Computed values

HSE06 on r²SCAN geometries run on Ga₂O₃ with an amorphous structure, interstitial H (charge 0; as H on metal; nearest metals Ga at 1.8 Å, Ga at 2.3 Å, Ga at 2.7 Å, Ga at 3.0 Å and Ga at 3.0 Å) (remark: not checked against measurements; a learned potential made the glass; this form is never the stable one in HSE06) finished: standard deviation σ of the entire In, Ga and H hyperfine pattern in ESR = 16.6 mT, rms EPR linewidth ΔB_rms (whole pattern, In, Ga and H hyperfine structure, top-contributing nucleus left out) = 4.9 mT, unpaired-spin participation ratio relative to the cell size (about 180 atoms) = 0.017
r²SCAN+rVV10 run on rock-salt AlN co-doped with 4.17 at.% Mg and 2.08 at.% Ta (cation basis), fully relaxed, single Al₄₅Mg₂TaN₄₈ SQS finished: effective CN of Al = 5.9, mean bond length at Al sites = 2.022 Å, effective CN of Ta = 6.0, mean bond length at Ta sites = 2.056 Å, effective CN of Mg = 6.0, mean bond length at Mg sites = 2.110 Å
r2SCAN meta-GGA run on InGaZnO₄ with an amorphous structure, O atom (bonded to 2 In and 1 Ga; 3.04 Å from the defect) at an O vacancy (charge +2; the missing O was bonded to 2 In and 1 Zn; nearest metals In at 2.2 Å, Ga at 2.4 Å, Zn at 2.7 Å, Ga at 3.0 Å and In at 3.0 Å) (remark: not checked against measurements; a learned potential made the glass; without the cell's charged background, about 0.2 eV higher per unit of positive charge; with the core hole its sign may differ) finished: initial-state ΔBE(O 1s) vs. the O mean in the defect-free film = 0.33 eV, defect-induced initial-state shift in the O 1s binding energy of the same atom = -0.24 eV
HSE06-D3(BJ)//r²SCAN+rVV10 run on bixbyite-structure In₂O₃(111) fluorinated to 3.4 F per nm², reaction In* + 3 F* + 2 Zn(C2H5)2(g) → In vacancy + InF(C2H5)2(g) + 2 ZnF(C2H5)(g) at a top In atom (originally bonded to 3 O and 3 F), surface unit cell of 1.78 nm² (remark: r2SCAN+rVV10 missed its lab check on which materials etch) finished: ΔE_rxn per atom removed (overall reaction) = 4.95 eV
B2GP-PLYP-D3(BJ)//ωB97X-D3(BJ) run on gas-phase negative ion formation via e⁻ + HSCH₂CH₂SH → HSCH₂CH₂S + H⁻, parent molecule: 1,2-ethanedithiol (remark: not checked against measurements) finished: thermodynamic energy threshold E_thr at 0 K = 3.07 eV
r²SCAN+rVV10 run on SiH₂Cl₂ adsorbate on (2×1)-reconstructed diamond(100) terminated by one H per surface dimer atom, not dissociated, surface concentration 0.99E14 cm-2 (remark: not checked against measurements) finished: energy of adsorption, negative when adsorption is favorable = -0.31 eV
r²SCAN+rVV10 run on a-Al₂O₃ slab with 7.2 surface OH per nm², reaction O-H* + Ru(EtCp)2 → O-Ru(EtCp)* + EtCpH (Ru(EtCp)2 = bis(ethylcyclopentadienyl)ruthenium) at a full inhibitor layer of acetylacetone (enol) (bound by Hacac + OH* → C5H7O2* + H2O; 3.6 per nm²), less one molecule per cell,, 1.11 nm² surface unit cell (remark: not checked against measurements; an unconfirmed saddle; one patch of a glass that a learned potential made; the slab has a lower form) finished: transition-state energy referenced to the reactants at infinite separation = 2.12 eV, activation barrier from the adsorbed state = 2.88 eV, TS energy on the inhibited surface relative to that on the uninhibited surface, each at its best site = 1.25 eV
r2SCAN meta-GGA run on AlN:Lu (50 cat%), layered hexagonal structure with the layers fixed flat, fully relaxed, single Al₂₄Lu₂₄N₄₈ SQS (remark: the same calculation in HSE06 missed its lab check) finished: calculated electronic band gap (counting any defect levels) = 1.59 eV